[harmonic transition-state theory on r²SCAN+rVV10//rev-vdW-DF2] the reaction HCHO* → CH2* + O* on Mo/N-terminated β-Mo2N(001) (remark: the same calculation in rev-vdW-DF2 missed its lab check on barriers): log10(k_1/s⁻¹), forward step, T = 200 °C = 1.7, log10(k_1/s⁻¹), forward step, T = 300 °C = 3.8, log10(k_1/s⁻¹), forward step, T = 400 °C = 5.2, lg(k_rev/s⁻¹) at 300 °C, site-normalised, unit coverages = -1.8, reactive sticking coefficient at 300 °C (log10) = 0.0
[r²SCAN+rVV10] slab of Si(111) whose top-layer atoms are each capped with one H, etch step (*Si)SiH3 + HF(g) + H2O(g) → *SiH + H2O(g) + SiH3F(g) (HF breaking the last Si-Si back bond, with H2O as the proton's relay), 1.15 nm² cell (remark: its k-points omit Γ, so the gap may be too wide): lowest unoccupied eigenvalue of the reacted slab, referenced to the vacuum level, with no gas-phase products present = -3.62 eV
[r²SCAN on r²SCAN+rVV10 geometries] TiN(111), with a full layer of O in the places of the next N, and H on one O in three, O atom (in C5H14AlO; bonded to H, C and Al; donating an H bond to O) of reacted AlMe2(OiPr) (turned into C5H14AlO (with H from the slab, on O)), coverage 1.08 per nm² (remark: an idealized termination; other products may be lower; the hole is probably overscreened in this small cell): Q_Bader of O (final state, incl. core-hole charge) = -0.80 e, Bader electrons gained by the adsorbate upon core-hole creation (overestimates the charge transfer) = 0.25
[optB88-vdW//rev-vdW-DF2] reaction Ta(N(CH3)2)2(NH2)* + H* → Ta(N(CH3)2)(NH2)* + HN(CH3)2* on N-terminated ε-TaN(10-11) (remark: this method puts whole depositions too far uphill): reaction energy with each species adsorbed separately = 0.57 eV
[ωB97X-D3(BJ)] gaseous CF2I⁻, singlet, anion of: difluoroiodomethyl radical: C–F distance (center to ligand) = 1.331 Å, carbon–iodine distance = 2.938 Å, F–C–F interatomic angle = 103 degrees, F–C–I interatomic angle = 97 degrees
[r²SCAN+rVV10] Ge(110):H, reaction Si3H8(g) + H* → Si2H5* + SiH4(g) (exchange with a surface group; the molecule's Si atom gives one of its own H atoms to the leaving group, and takes the surface's) at a surface Ge atom, 1.36 nm² cell (remark: not checked against measurements): energy barrier measured from the adsorbed state = 1.76 eV, apparent barrier referenced to separated reactants = 1.43 eV, reverse barrier from the adsorbed products = 2.05 eV, overall reaction barrier, maximum energy rise from any state to a subsequent state, including product desorption = 1.76 eV
[PW6B95-D3(BJ)//ωB97X-D3(BJ)] oxidative addition of HCl to Ir(acac)(CO)2 to form IrH(acac)Cl(CO)2 in the gas phase, acac: acetylacetonate (remark: the same calculation in ωB97M-V missed its lab check on activation energies): enthalpy of activation at 298 K (singlet pathway, from separated reactants) = 80.9 kJ mol⁻¹
[PBEsol] charge-compensated La-doped tetragonal HfO2 (P42/nmc) with La on 6.25% of cation sites and vacancies on 1.56% of O sites, clamped to the polar phase's (111) plane at -1% biaxial strain, in its own lowest orientation, one quasi-random Hf30La2O63 cell (remark: not checked against measurements; the tetragonal cell is distorted, and is tetragonal only on average): theoretical band-gap energy (counting any defect levels) = 4.16 eV
[HSE06 on r²SCAN geometries] amorphous InGaZnO4 (cooled at 3 K/ps), O atom (bonded to 1 In and 2 Ga; 3.08 Å from the defect) at an O vacancy holding one H (charge -1; as H on metal; the missing O was bonded to 3 In; nearest metals In at 1.6 Å, In at 2.1 Å, In at 2.2 Å, Ga at 2.9 Å and Ga at 3.5 Å) (remark: such values missed their lab check; a learned potential made the glass; metals trap two of the electrons, and in HSE06 such forms are almost never as stable as charge +1): ¹⁷O NMR quadrupolar coupling parameter C_Q = 2.41 MHz
[a collision-limit estimate on ωB97M(2)//PBE0-D3(BJ)] gas-phase reaction AlCl2Br → AlClBr + Cl (remark: not checked against measurements): upper-limit estimate of log10(k_∞ / s⁻¹) at T = 200 °C = -35.5, upper-limit estimate of log10(k_∞ / s⁻¹) at T = 300 °C = -26.3, upper-limit estimate of log10(k_∞ / s⁻¹) at T = 400 °C = -19.9
[r²SCAN+rVV10] charge-compensated Gd-doped tetragonal ZrO2 (P42/nmc) with Gd on 6.25% of cation sites and vacancies on 1.56% of O sites, clamped to the polar phase's (111) plane at +2% biaxial strain, in its own lowest orientation, one quasi-random Zr30Gd2O63 cell (remark: this method missed its lab check; the tetragonal cell is distorted, and is tetragonal only on average; functionals disagree widely): direction-averaged clamped-strain static permittivity = 50.5, static κ normal to the film at fixed strain, fourfold axis about 55° off the film normal = 28.1, smallest eigenvalue of the static ε_r tensor at zero strain change = 20.9, intermediate principal component of the static permittivity tensor (clamped) = 34.2, maximum principal static dielectric constant, strain-clamped = 96.4
[RPBE] AlB2-type B2Sc (remark: not checked against measurements): electron-phonon interaction constant lambda = 0.305, a-axis transport EPC constant = 0.351, transport EPC constant λ_tr (c axis) = 0.355, ω_log = 52.5 meV
[r²SCAN ΔSCF] β-Ga2O3, defect pair of carbon incorporated on the oxygen sublattice and carbon incorporated on the oxygen sublattice, charge +2, on the O site with 3 Ga at 1.84 to 1.94 Å, atom: C with 1 C at 1.25 Å and 3 Ga at 2.01 to 2.31 Å, part of the defect (remark: such values missed their lab check; less sure, as charge may have moved towards the hole): C 1s core-level binding energy shift relative to interstitial C in charge state +4 = -7.55 eV, final-state contribution to the C 1s core-level shift relative to interstitial C in charge state +4 = -0.67 eV
[r²SCAN+rVV10] AlMe2(OiPr) adsorbed on bare Mo(110), coverage 0.89 per nm², intact (remark: at best metastable, as a reacted form is lower in r2SCAN+rVV10): adsorbate net charge from Bader analysis = -0.09 e, work function change upon adsorption = -0.77 eV
[r2SCAN] amorphous In-Ga oxide (In:Ga = 3:1), O atom (bonded to 2 In and 1 Ga; to 3 In and 1 Ga without the defect; 2.91 Å from the defect) at an O vacancy (charge +2; the missing O was bonded to 3 In; nearest metals In at 2.3 Å, In at 2.4 Å, In at 2.5 Å, In at 2.8 Å and Ga at 3.7 Å) (remark: such values missed their lab check; a learned potential made the glass): ¹⁷O NMR quadrupolar coupling parameter C_Q = 4.39 MHz, electric-field-gradient (EFG) asymmetry η = 0.23
[r²SCAN+rVV10 on r²SCAN geometries] interstitial Mg in Si-rich a-SiN:H (13 at.% H), charge +1, Fermi level at mid-gap, mean over cells' lowest sites (remark: not checked against measurements; the glass is a bond-switching model; charge or spin leaves the guest in some cells; the glass settled further in some cells; the guest binds to a flaw of the glass in some cells): solution energy with bulk magnesium as the reference state = 0.94 eV, E_sol (ref. free Mg atom) = -0.88 eV
[ωB97M-V//r²SCAN+rVV10] amorphous Si3N4 with 4.3 NH2 and 4.3 NH per nm², reaction [C2H2N3]* + Mo(CO)6 → [C2H2N3]Mo(CO)5* + CO at a full inhibitor layer of 1,2,4-triazole (bound by triazole + NH2* → C2H2N3* + NH3; 3.4 per nm²), 1.16 nm² cell (remark: not checked against measurements; its edge-sharing tetrahedra may be unusually reactive; one patch of a glass that a learned potential made; the slab has a lower form): transition-state energy referenced to the reactants at infinite separation = 0.53 eV, reaction barrier from the adsorbed state = 1.28 eV, reaction energy before product desorption, relative to the separated reactants = -0.23 eV, reaction energy between isolated reactants and isolated products = -0.03 eV
[scalar-relativistic r²SCAN] isolated neutral S–Kr atom pair, lowest electronic state found: HOMO energy at 0.5 Å = -3.35 eV, HOMO energy at 0.6 Å = -4.41 eV, HOMO energy at 0.7 Å = -4.18 eV, HOMO energy at 0.8 Å = -3.20 eV, HOMO energy at 0.9 Å = -3.89 eV, HOMO energy at 1 Å = -3.97 eV
[PBEsol] hexagonal InLuPd in P-62m, no. 189, r2SCAN structure: a-axis ρ₀λ figure of merit in the constant-mean-free-path approximation = 22.0 ×10⁻¹⁶ Ω m², (ρ₀λ)_c, constant mean free path = 9.23 ×10⁻¹⁶ Ω m², product of bulk resistivity and electron mean free path ρ_0λ (constant λ, conductivity averaged over directions) = 15.1 ×10⁻¹⁶ Ω m²
[transition-state theory on optB88-vdW//r²SCAN+rVV10] amorphous SiO2 with 4.1 OH per nm², RuO4 adsorbed on a full inhibitor layer of butylphosphonic acid (bound by BuPO3H2 + OH* → PC4H10O3* + H2O; 3.4 per nm²), 1.45 nm² cell, gas at 10 Pa (remark: not checked against measurements; one patch of a glass that a learned potential made; the slab has a lower form; with estimated vibrations): log10 of the equilibrium fractional coverage by the intact molecule at 250 °C, ignoring reactions = -6.2
[r²SCAN + transition-state theory] an O vacancy in amorphous In-Ga-Zn oxide (In:Ga:Zn = 2:1:2), 161-atom sample no. 5 (remark: a learned potential made the glass; not checked against measurements; corrected for the glass's own relaxation): common logarithm of the defect's effective diffusion coefficient in cm² s⁻¹, 100 °C, E_F = E_C, trapping at charge 0 included = -23.2, common logarithm of the defect's effective diffusion coefficient in cm² s⁻¹, 200 °C, E_F = E_C, trapping at charge 0 included = -18.9, common logarithm of the defect's effective diffusion coefficient in cm² s⁻¹, 300 °C, E_F = E_C, trapping at charge 0 included = -16.2, common logarithm of the defect's effective diffusion coefficient in cm² s⁻¹, 400 °C, E_F = E_C, trapping at charge 0 included = -14.2
[harmonic transition-state theory on RPBE//rev-vdW-DF2] reaction CpH* → (Cp)* + H* on Rh(111) precovered with 7.9 CO per nm², 1.01 nm² cell (remark: the reactant is unbound in this method, so this means little): log10(k_1/s⁻¹), forward step, T = 200 °C = 10.9, log10(k_1/s⁻¹), forward step, T = 300 °C = 11.3, log10(k_1/s⁻¹), forward step, T = 400 °C = 11.6
[HSE06] C vacancy near the interface of SiO2 on 4H-SiC(11-20), 3.8 Å into the 4H-SiC from interface 1, at a site bonded to 4 Si (remark: one site in one model; this method missed its lab check; includes rebonding): 1D configuration coordinate offset ΔQ, charge states 0/-2 = 5.6 amu^½ Å
[r2SCAN] baddeleyite (O2Zr), copper incorporated on the zirconium sublattice (remark: the spin is unsure): unpaired-electron count n_unp at a net charge of +3 = 0.0, unpaired-electron count n_unp at a net charge of +2 = 1, unpaired-electron count n_unp at a net charge of +1 = 0.0, unpaired-electron count n_unp at a net charge of -2 = 1, unpaired-electron count n_unp at a net charge of -3 = 0.0, local magnetic moment on the Cu atom in charge state +2, within its PAW sphere = 0.03 Bohr magnetons